Computed values

According to DFT-r2SCAN, Cu2ZnAlSe4 (I-42m, no. 121) has a unit-cell parameter a of 5.514 Å and a cell parameter along the c axis of 11.36 Å.

At the DFT-PBEsol level, a neutral Ag-site vacancy (V_Ag) (site 3 of 3) in Ag5Al (P4/mmm, no. 123) (24-atom cell) shows a near-Fermi-level density of states (DOS, window half-width ≈ 0.4 eV) of 0.298 states/eV per atom.

At the DFT-r2SCAN level, InAl3As2Sb2 (Cmm2) shows a calculated largest spacing between adjacent energy levels near the Fermi level of 0.903 eV and a calculated E_gap (HOMO-LUMO) of 0.903 eV.

According to DFT-HSE06, Se substituting for I in NaH4O2I (P-1) (1 in 6) has a substitution energy of 2.2 eV.

At the DFT-HSE06 level, SrCuCo2F8 (Cmmm, no. 65) shows a highest spin moment of any atom of 2.784 μB.

At the SevenNet-l3i5 (machine-learned potential) level, Pb2SnSTe2 (P-3m1) shows a frequency of the lowest Γ-point optical mode (negative values denote imaginary frequencies) of 24.94 cm^-1.

At the DFT-r2SCAN level, AlSnS2 (R-3m, no. 166) shows a formation enthalpy of -0.9 eV atom⁻¹.

According to PET-MAD-S 1.6 (machine-learned potential), the (1 1 0) facet of LiBi (P4/mmm, no. 123) (7.1 Å film) has a surface energy per unit area of 0.5 J/m².

According to DFT-PBEsol, Ge4Si (C2/m) has a V/N of 22 Å^3/atom.

At the vdW-DF3-opt1 level, the (10-10) facet of ZrRh3Ge2 (P63/mmc, no. 194) (3.7 Å film) shows a near-Fermi-level density of states (DOS, window half-width ≈ 0.2 eV) of 0.729 states/eV per atom.

At the PET-OMat-S (machine-learned potential) level, S incorporated on the P sublattice (S_P) (site 1 of 3) in ordered InP0.375As0.25Sb0.375 (Cm, no. 8) (1 in 9) shows a substitution energy of -0.4 eV.

At the r2SCAN+SOC level, Ga incorporated on the Hg sublattice (Ga_Hg) in BeHgS2 (R3m, no. 160) (1 in 13) (remark: doubtful: it includes the strain energy of another functional's geometry) shows a substitution energy of -0.6 eV.